Computed values

C40 TaGe$_{2}$ by DFT (r2SCAN) → median phonon energy weighted by contribution to the resistivity at 77 K 14 meV
Y2B3C2 [Cmmm] by DFT (r2SCAN) → median phonon energy weighted by contribution to the resistivity at 77 K 20 meV
YbMgGa$_{4}$ [P-6m2] by PBEsol + spin-orbit coupling → median phonon energy weighted by contribution to the resistivity at 77 K 12 meV
Ir$_{2}$ZnAl [P4/mmm] by PBEsol + spin-orbit coupling → median phonon energy weighted by contribution to the resistivity at 77 K 13 meV